Calculated properties

According to LDA on r2SCAN+rVV10 geometries, an isolated slab with 3 metal-atom layers built from bulk P42/nmc Hf0.5Zr0.5O2 in the (101) orientation (indexed on a 3.6 × 3.6 × 5.2 Å cell, Hf and Zr in alternate planes, with 4 H2O taken up on each face per 45 Å² cell) (remark: not checked against measurements; it may have no barrier to the lower form; sensitive to the arrangement of H; only metastable) has an absolute vacuum-level difference between the two surfaces of 0.03 eV.
According to HSE06 on r2SCAN+rVV10 geometries, an M-phase (P21/c) ZrO2 (001) film with 6 layers of metal ions and vacuum on both sides (with 1 HCl taken up on each face per 27 Å² cell) (remark: not checked against measurements; sensitive to the arrangement of H) has an absolute vacuum-level difference between the two surfaces of 0.04 eV and an ionization energy shift with respect to the bare film (referenced to the bulk band edge, average of both faces) of 0.03 eV.
According to r2SCAN+rVV10, a free-standing (110) film of 8 cation layers cut from monoclinic (P21/c) HfO2 (with 3 × (O replaced by NH) on each face per 38 Å² cell) (remark: not checked against measurements; sensitive to the arrangement of H) has an absolute vacuum-level difference between the two surfaces of 0.01 eV and an ionization energy shift with respect to the bare film (referenced to the bulk band edge, average of both faces) of -0.80 eV.
According to PBEsol on r2SCAN+rVV10 geometries, an unsupported ultrathin film of rutile-phase TiO2 (P42/mnm) consisting of 10 cation planes parallel to (001) (2×2 cell, with 2 NH3 taken up on each face per 84 Å² cell) (remark: not checked against measurements; sensitive to the arrangement of H) has an absolute vacuum-level difference between the two surfaces of 0.00 eV.
At the LDA on r2SCAN+rVV10 geometries level, a free-standing (100) film of 8 cation layers cut from rock salt (Fm-3m) MgO (2×2 cell, with 2 × (O replaced by NH) on each face per 35 Å² cell) (remark: not checked against measurements; sensitive to the arrangement of H) shows an absolute vacuum-level difference between the two surfaces of 0.00 eV.
According to LDA on r2SCAN+rVV10 geometries, a free-standing (100) film of 6 cation layers cut from β (C2/m) Ga2O3 (indexed on a 12.2 × 3.0 × 5.8 Å cell, 2×1 cell, with 1 NH3 taken up on each face per 35 Å² cell) (remark: not checked against measurements; sensitive to the arrangement of H) has an absolute vacuum-level difference between the two surfaces of 0.00 eV.
At the r2SCAN on r2SCAN+rVV10 geometries level, the 12-cation-layer α-Al2O3(10-10) slab (corundum, R-3c) in vacuum (indexed on a 4.8 × 4.8 × 13.0 Å cell, with 2 H2O taken up on each face per 62 Å² cell) (remark: not checked against measurements; sensitive to the arrangement of H) shows an absolute vacuum-level difference between the two surfaces of 0.00 eV.